DFT results

amorphous phase of InGaZnO4 (270 K/ps quench), Ga atom (neighbours O at 1.82, 1.84 and 1.88 Å; nearest metal Zn at 3.00 Å; 1.6 Å from the defect) with the most spin in its sphere at an O vacancy (charge +1; the missing O was bonded to 1 Ga and 2 Zn; nearest metals Ga at 1.6 Å, Zn at 2.0 Å, Zn at 2.4 Å, Ga at 2.7 Å and Ga at 2.7 Å) by r²SCAN (remark: not checked against measurements; a learned potential made the glass; this method's Ga and In couplings were 30 to 70% too small in two measured radicals; the isotropic part lacks core polarization; this form is never the stable one in HSE06) -> A_iso(⁶⁹Ga) 1960 MHz, gallium-69 principal hyperfine value of least magnitude 1893 MHz, ⁶⁹Ga hyperfine principal value (intermediate in magnitude) 1894 MHz, principal value of A(⁶⁹Ga) with the largest magnitude 2094 MHz
amorphous In-Ga oxide (In:Ga = 1:5), Ga atom (neighbours O at 1.82, 1.83, 1.84 and 1.88 Å; nearest metal Ga at 3.03 Å; 3.05 Å from the defect) at interstitial H (charge 0; as H on metal; nearest metals Ga at 2.1 Å, Ga at 2.1 Å, Ga at 2.6 Å, Ga at 3.0 Å and Ga at 3.1 Å) by r²SCAN (remark: a learned potential made the glass; this method's Ga and In couplings were 30 to 70% too small in two measured radicals; the isotropic part lacks core polarization; this form is never the stable one in HSE06) -> A_iso(⁶⁹Ga) -18.9 MHz, gallium-69 principal hyperfine value of least magnitude -17.6 MHz, ⁶⁹Ga hyperfine principal value (intermediate in magnitude) -19.2 MHz, principal value of A(⁶⁹Ga) with the largest magnitude -19.9 MHz